{"formula": "baddeleyite-type hafnium oxide", "case": "Br_O, charge 0, spin 1/2, on the O site with 3 Hf at a mean 2.08 Å, about C1 symmetry, nucleus: Hf with 7 O at 2.05 to 2.24 Å, 3.47 Å from the atom with the most spin", "xc": "HSE06", "remark": "hardly checked against measurements for such a metal; the orbital term is left out, and may be large; the isotropic part lacks core polarization", "hafnium-177 hyperfine interaction tensor eigenvalue closest to zero [MHz]": 8.19, "¹⁷⁷Hf principal hyperfine coupling constant (middle by magnitude) [MHz]": 9.08, "¹⁷⁷Hf A-tensor eigenvalue of largest magnitude [MHz]": 9.36}